compound  method  remark  result
lone Al adatom on a coherently strained 2 ML Al overlayer on Ru(0001)  r2SCAN+rVV10  not checked against measurements; the adatom is metastable, as it's lower once it enters or rearranges the surface; the added element's arrangement is assumed  hopping diffusion barrier in the easiest direction 0.097 eV
a single Mo adatom on Cu(100) with Pt in a quarter of its top layer  r2SCAN+rVV10  not checked against measurements; functionals disagree on its spin; the added element's arrangement is assumed  hopping diffusion barrier in the easiest direction 0.519 eV; barrier for exchange with a surface atom 0.785 eV